HSE06 predicts that Mg2Pd2In3 (C2/m) has a theoretical E_g of 0.00 eV.